Computed values

SevenNet-l3i5 (machine-learned potential) run on SiGe15 (P3m1), +2% biaxial strain in the (0001) plane finished: E_strained − E_unstrained = 6.288 meV per atom, ⟨σ_∥⟩ (tension positive) = 2.058 GPa
revTPSS run on BiAlO₃ (R3m), -1.2% (0001) biaxial strain finished: V/N = 11 Å3/atom
r2SCAN run on NaTaSO₂ (P4/mmm), +2% (110) biaxial strain, out-of-plane dimension fixed finished: average electron effective mass = 0.33 mₑ
PBE run on CdZn₂Ga₂O₆ (R3m) finished: average electron effective mass = 0.14 mₑ
PBEsol run on CdMnSeTe (Cm), under uniaxial strain of +1.5% in the [100] direction, other dimensions fixed finished: maximum site-projected spin moment = 3.972 μ_B, E_strained − E_unstrained = 1.232 meV per atom, applied uniaxial stress (σ > 0 for tension) = 0.916 GPa
r2SCAN run on PbCdS₂ (P3m1) finished: crystal density = 5.318 g/cm³, average nearest-neighbour interatomic distance = 2.617 Å, unit cell dimension a = 4.197 Å, unit-cell parameter c = 7.854 Å, S-site bond distance averaged over the first neighbor shell = 2.649 Å
LDA run on cubic perovskite GeTiO₃ (remark: without LO-TO splitting) finished: ω_max(Γ) = 607 cm-1
PBEsol run on Ag₂CoAl (P3m1), at a pressure of 2.5 GPa finished: net magnetization = 0.2 μ_B/atom
PBEsol run on Fe2Co3PtNi6 (Pm) finished: density of states within about 0.4 eV of the Fermi energy = 1.078 states/eV per atom, electron spin polarization in an energy window around E_F = -50.92 %, maximum site-projected spin moment = 2.734 μ_B
PET-MAD-S 1.6 (machine-learned potential) run on CaSc₂Sn₂ (P4mm), at a pressure of 4 GPa finished: V/N = 32 Å3/atom
PET-OMat-S (machine-learned potential) run on MnFeP₂ (Pmc2₁) finished: total-energy difference E − E(ordered Pmn21) = -2.234 meV per atom
optB88-vdW run on RuBiO₃ (R3̄) (remark: doubtful: it includes the strain energy of another functional's geometry) finished: formation energy from the elements = -1.1 eV atom⁻¹
EAM (force field) run on B2 cobalt aluminide (Pm3̄m), +1% (110) biaxial strain, out-of-plane dimension fixed finished: lowest optical phonon frequency at Γ (imaginary shown as negative) = 345.8 cm-1
LAK run on PbBiFeTiO₆ (Imm2), -1.5% (100) biaxial strain finished: net magnetization = 0.5 μ_B/atom
LDA run on AuAl (Pm-3m) finished: density of states within about 0.2 eV of the Fermi energy = 0.349 states/eV per atom, mean Fermi velocity ⟨v_F⟩ = 10.62 10⁵ m/s, ΔE (vs. Cmmm phase) = 24.21 meV per atom
MS2 run on IrNi₂Au (Pmmm), at a pressure of 1.5 GPa (remark: doubtful) finished: net magnetization = 0.4 μ_B/atom